| Formula | Symmetry | Functional | Result |
|---|---|---|---|
| Mg3In2Ga2 | C2/m | r²SCAN | calculated VBM–CBM gap 0.00 eV |
| NH₄C₂HO₄ | P2₁/c | r2SCAN+rVV10 | ratio of bulk modulus to shear modulus 2.83; longitudinal wave speed c_L 4.61 km s⁻¹; transverse sound velocity 2.26 km s⁻¹; mean sound speed 2.54 km s⁻¹; Debye temperature (Θ_D) 368 K; minimum phonon thermal conductivity 1.2 W/m-K |
| MnNiAl₂ intermetallic | P4/mmm | r²SCAN | Re(ε) at 633 nm -1.1; imaginary permittivity ε″ at 633 nm 11 |
| Ca₄Se₃S | P4/mmm | r2SCAN+rVV10 | mean atomic volume 25.1 A^3/atom |
| Y₂ScSb₃ (yttrium scandium antimonide) | C2/m | r2SCAN+rVV10 | bulk modulus 67 GPa |
| Ag₂PbO₂ (silver lead oxide) | C2/c | r²SCAN | bulk modulus 48 GPa |
| Cu₃Al intermetallic | Immm | r²SCAN | Cu 3d projected DOS at the Fermi level (states/eV per Cu atom) 0.089; Al 3p projected DOS at the Fermi level (states/eV per Al atom) 0.43 |
| LiHgVO₄ (lithium mercury vanadium oxide) | P4̄2₁m | r2SCAN + spin-orbit coupling | spin splitting of the valence band 22 meV; spin-splitting energy ΔE (CB) 0.00 meV; spin-splitting parameter α of the conduction band 0.06 eV Å |